the study of a defect (r²SCAN, against HSE06's band edges, with one trapped carrier's self-interaction removed) gives Li incorporated on the Zn sublattice (Li_Zn) in orthorhombic Zn2SnSiN4 in Pmn21, orthorhombic a dopant formation energy at mid-gap of 1.27 eV.
the study of a defect (r²SCAN, against HSE06's band edges) gives Be on Al's site in ZnAlPS in R3m a dopant formation energy at mid-gap of 0.54 eV.